First-principles data

[PBEsol] Li2TaNbO6 [R3], Mn substituting for Li (site 1 of 2), 1 in 8: substitutional energy = 3.05 eV
[PET-OMat-S (machine-learned potential)] Mo6PtAl [Pm-3], Ge substituting for Al, 1 in 4: substitutional energy = 0.22 eV
[PBE] fluorite-type CoSi2, Pd(Co), 1 in every 8 substituted (remark: doubtful: it includes the strain energy of another functional's geometry): substitutional energy = 0.72 eV
[r²SCAN] wurtzite SiC, In(Si), 1 in every 18 substituted (remark: doubtful: it includes the strain energy of another functional's geometry): substitutional energy = 4.27 eV
[PBE] MgZnO2 [P-4m2], Cu substituting for Mg, under +2% of biaxial strain in the (001) plane, 1 in 8: substitutional energy = 4.89 eV
[SevenNet-l3i5 (machine-learned potential)] post-perovskite CaIrO3, N(O) (5-fold site), 1 in every 18 substituted: substitutional energy = 2.95 eV
[PBE] trigonal Zn6S5Se [P3m1, No. 156], Al(Zn) (site 2 of 6), 1 in every 18 substituted: substitutional energy = 0.93 eV
[PBE+D3(BJ)] monoclinic TaPt3S2Se6 [Pm, No. 6], P(S) (next to 2 Pt and 1 Ta), 1 in every 6 substituted (remark: doubtful): substitutional energy = 0.66 eV
[PBEsol] Ca2Cd2AlAs [P-6], Ge substituting for As (next to 3 Ca and 6 Cd), 1 in 6 (remark: doubtful): substitutional energy = 0.36 eV
[revTPSS] HfTa2C3 [P-3m1], W substituting for Ta, 1 in 8 (remark: doubtful: it includes the strain energy of another functional's geometry): substitutional energy = 1.71 eV
[r²SCAN] triclinic HfSiC2 [P1, No. 1], P(C) (site 6 of 8), 1 in every 16 substituted (remark: doubtful: it includes the strain energy of another functional's geometry): substitutional energy = 0.49 eV
[PBE+D3(BJ)] Mg3Zn2O5 [C2/m], Al substituting for Zn, 1 in 6 (remark: doubtful: it includes the strain energy of another functional's geometry): substitutional energy = -1.01 eV
[PBE] OsSe2 [Pa-3], S substituting for Se, 1 in 16 (remark: doubtful: it includes the strain energy of another functional's geometry): substitutional energy = -0.37 eV
[PBE] rhombohedral ordered Zr0.5Ti0.5N [R-3m, No. 166], Sn(Ti), 1 in every 7 substituted: substitutional energy = 6.11 eV
[PBE] tetragonal KNaLi2Se2 (potassium sodium lithium selenide) [P4mm, No. 99], Br(Se) (site 1 of 2), 1 in every 8 substituted: substitutional energy = 0.92 eV
[PBEsol] rhombohedral InGaO3 (indium gallium oxide) [R32, No. 155], Si(Ga), 1 in every 8 substituted: substitutional energy = -0.91 eV
[rev-vdW-DF2] monoclinic HfTaTe4 (hafnium tantalum telluride) [P2/m, No. 10], Bi(Te) (next to 2 Hf and 1 Ta), 1 in every 16 substituted: substitutional energy = 1.28 eV
[LDA] HgZnS2 [P63mc], Cl substituting for S (next to 1 Hg and 3 Zn), 1 in 16 (remark: doubtful: it includes the strain energy of another functional's geometry): substitutional energy = 0.71 eV
[LDA] rhombohedral ordered W0.5Mo0.5S2 [R3m, No. 160], As(S) (site 3 of 4), +1% (0001) epitaxial strain, dopant fraction 1/16 (remark: doubtful: it includes the strain energy of another functional's geometry): substitutional energy = 1.99 eV
[AM05] hexagonal ScTlS2 (scandium thallium sulfide) [P63/mmc, No. 194], Hg(Tl), 1 in every 8 substituted (remark: doubtful: it includes the strain energy of another functional's geometry): substitutional energy = 1.17 eV
[vdW-DF-C09] orthorhombic LiZnSb (lithium zinc antimonide) [Pmmn, No. 59], Sr(Li), +0.5% (100) epitaxial strain, dopant fraction 1/8 (remark: doubtful: it includes the strain energy of another functional's geometry): substitutional energy = -0.62 eV
[PBEsol] Pb2Sn4Se3Te3 [P2/m], Ga substituting for Pb (next to 2 Se and 4 Te), 1 in 4: substitutional energy = 0.39 eV
[r²SCAN+D3(BJ)-ATM] TiTaCN [R3m], Bi substituting for Ta, 1 in 7: substitutional energy = 7.55 eV
[PET-MAD-S 1.6 (machine-learned potential)] 2H-AgInO2 [P63/mmc, No. 194], Pb(In), 1 in every 8 substituted: substitutional energy = 2.40 eV